DFT results

Crystal & Case & Method & Remark & Result \\
\hline
gas-phase reaction POCl3 + H2O → POCl2(OH) + HCl & - & ωB97M(2)//PBE0-D3(BJ) & not checked against measurements & reaction enthalpy at 298 K -44.5 kJ/mol \\
protonolysis reaction NbF$_5$(g) + H$_2$O$_2$(g) → Nb(OOH)F$_4$(g) + HF(g) & - & ωB97M-V//ωB97X-D3(BJ) & this method missed its lab check on transition metals' reaction enthalpies & reaction enthalpy at 298 K 11.0 kJ/mol; Gibbs energy of reaction at 100 °C and 1 bar 18.7 kJ/mol; Gibbs energy of reaction at 200 °C and 1 bar 20.5 kJ/mol; Gibbs energy of reaction at 300 °C and 1 bar 22.2 kJ/mol; Gibbs energy of reaction at 400 °C and 1 bar 23.8 kJ/mol \\
gas-phase reaction InEt2(hmds) + HF → InEtF(hmds) + C2H6 & hmds: bis(trimethylsilyl)amido & ωB97M-V//PBE0-D3(BJ) & not checked against measurements & reaction enthalpy at 298 K -104.8 kJ/mol; Gibbs energy of reaction at 298 K and 1 bar -108 kJ/mol; Gibbs energy of reaction at 500 K and 1 bar -111 kJ/mol; Gibbs energy of reaction at 700 K and 1 bar -114 kJ/mol \\
gas-phase ligand exchange Ir(EtCp)(chd) + AlH3 → IrH(chd) + AlH2(EtCp) & chd: 1,3-cyclohexadiene & PBE0-D3(BJ)//ωB97X-D3(BJ) & not checked against measurements & reaction enthalpy at 298 K 154.5 kJ/mol \\